Simulation summary

Within B3LYP-D4/C-PCM, the first transition state in the aqueous cleavage of the Ge-N bond of GeF3-NHGe(OH)3 (a cluster model of the oxidised surface of a nitride of Ge) by acid hydrolysis with H3O⁺ (3 further explicit waters, etchant at 1 mol/L, associative path; at this point: Ge-O forms) is found to have a Ge-N bond distance (bond to the leaving group) of 1.776 Å, an abs(ν_imag) of 50 cm^-1, a Ge-O distance (forming bond) of 3.370 Å and a forming bond–leaving group bond angle of 63 deg.